formula & symmetry & case & theory & result \\
\hline
SrRhRuO6 & P312 & at 300 K & r2SCAN meta-GGA & lattice thermal conductivity κ_L of an individual 100 nm crystallite along the a axis 5.4 W m⁻¹ K⁻¹; intragrain lattice thermal conductivity along b for a grain size of 100 nm 5.4 W m⁻¹ K⁻¹; lattice contribution to the thermal conductivity along c within one grain of size 100 nm 2.1 W m⁻¹ K⁻¹ \\
orthorhombic Ba₂Mg₂B₂TeO₁₀ & Cmce & - & r2SCAN meta-GGA & optical permittivity ε_opt 3.24; ε_ion 7.57; refractive index n 1.80; optical birefringence 0.048; reflectivity below the band gap 0.082; electronic dipole polarizability 21.3 Å³ per formula unit \\
monoclinic InGaCrF₆ & C2 & - & r²SCAN+U & maximum phonon frequency 546 cm⁻¹; highest zone-centre LO frequency 543 cm⁻¹; arithmetic mean of the phonon frequencies 247 cm⁻¹; θ_D (from mean phonon frequency) 474 K; largest gap in the phonon spectrum 29 cm⁻¹; zero-point energy (ZPE) 45.9 meV atom⁻¹ \\
MgZnSeS & R3m & holes & r²SCAN + spin-orbit coupling & peak thermoelectric power factor per relaxation time at 600 K for a thermopower magnitude of 100 μV/K or more 19 ×10¹⁰ W/(m K² s) \\